Np₄S₃O (#221) | GGA-PBEsol (remark: doubtful: the cell and its end members may not have kept one structure) | mixing enthalpy with respect to Fm3̄m NpS and Fm3̄m NpO: 139.9 meV atom⁻¹